Simulation summary

LDA gives the Cl_S defect in Ag2HgGeSTe3 (No. 8) (1 in 4) (remark: doubtful: it includes the strain energy of another functional's geometry) a substitution energy of 0.1 eV.